{"formula": "vapor-phase conversion of WOF4 and Al(C2H5)3 into WO(C2H5)F3 and Al(C2H5)2F by exchange of ligands", "xc": "ωB97X-D3(BJ)", "reacting W-F bond length in reactant 1 [Å]": 1.85, "Mayer bond index for the W-F bond that reacts in the first reactant": 1.02, "q_Hirshfeld(W) in the first reactant [e]": 1.01, "bond distance d(Al–C) (reactant 2, reacting bond) [Å]": 1.96, "Mayer bond order (MBO) of the reactive Al–C bond in the second reactant": 1.03, "Hirshfeld charge of the aluminum atom in the second reactant [e]": 0.57}